When one impact of a neutral 25 eV F atom on bare (100)-oriented TiN surface (incident along the normal, aimed at a point 0.1 Å from the highest Ti atom, on a line that passes 0.10 Å from Ti 0.2 Å below the top and 0.10 Å from N 2.2 Å below the top, slab at 0 K) is calculated with r2SCAN molecular dynamics (remark: not checked against measurements; one trajectory, not a mean), the kinetic energy of the reflected F is 6.71 eV, the share of its energy that the reflected F keeps is 26.8 %, the exit angle of the reflected F (from the normal) is 16 degrees and the scattering angle of the reflected F (from its incident direction) is 164 degrees.